Computed values

rhombohedral Sn$_3$CdO$_4$ in R-3m was studied in SevenNet-0 (machine-learned potential), where its min. optical phonon freq. at Γ (imag. as negative) equals -149.7 cm⁻¹.
cubic LiIrNiGa in F-43m was studied in PET-OMat-S (machine-learned potential), where its min. optical phonon freq. at Γ (imag. as negative) equals 166.3 cm⁻¹.
Within rVV10, monoclinic C$_7$H$_4$F$_2$Se in P2$_1$/m (under 1 GPa) (remark: doubtful: the cell isn't fully relaxed) is found to have a min. optical phonon freq. at Γ (imag. as negative) of 24.22 cm⁻¹.
MnCo3Ni12 in P4/mmm was studied in MEAM (force field), where its min. optical phonon freq. at Γ (imag. as negative) equals 82.36 cm⁻¹.
Within EAM (force field), monoclinic W$_{16}$AgAu in C2/m is found to have a min. optical phonon freq. at Γ (imag. as negative) of 88.97 cm⁻¹.
orthorhombic TiCo$_2$PtAl$_2$ in Amm2 was studied in EAM (force field) (remark: doubtful: it relaxed to a cell whose proportions differ from the given one's by over 8%), where its min. optical phonon freq. at Γ (imag. as negative) equals -74.71 cm⁻¹.
Within PBEsol, orthorhombic Sc$_3$Hf$_2$TaRu$_6$ in Cmmm is found to have a min. optical phonon freq. at Γ (imag. as negative) of 104.1 cm⁻¹.
Within PBEsol, In5AlP3Sb3 in Amm2 is found to have a min. optical phonon freq. at Γ (imag. as negative) of 19.48 cm⁻¹.
Ti4CdAg in Pmmn was studied in MACE-MPA-0 (machine-learned potential), where its min. optical phonon freq. at Γ (imag. as negative) equals 61.27 cm⁻¹.
Within PBEsol, monoclinic Y$_6$GeTe$_3$Se$_2$ in C2/m is found to have a min. optical phonon freq. at Γ (imag. as negative) of 66.57 cm⁻¹.
trigonal CuAuInSn$_2$ in P3m1 was studied in HSE06, where its min. optical phonon freq. at Γ (imag. as negative) equals 53.46 cm⁻¹.
CuAg in P21/m was studied in PBEsol, where its min. optical phonon freq. at Γ (imag. as negative) equals 76.00 cm⁻¹.
Ti5Ta4Pt in P4/mmm was studied in EAM (force field), where its min. optical phonon freq. at Γ (imag. as negative) equals 54.90 cm⁻¹.
Within PET-OMat-S (machine-learned potential), Pd2AuGa in P42/mmc is found to have a min. optical phonon freq. at Γ (imag. as negative) of -25.15 cm⁻¹.
tetragonal Hf$_2$WPt in P4/mmm was studied in HSE06, where its min. optical phonon freq. at Γ (imag. as negative) equals 91.45 cm⁻¹.
Within MACE-MPA-0 (machine-learned potential), tetragonal SrRhCuGe$_2$ in I-4m2 is found to have a min. optical phonon freq. at Γ (imag. as negative) of 64.54 cm⁻¹.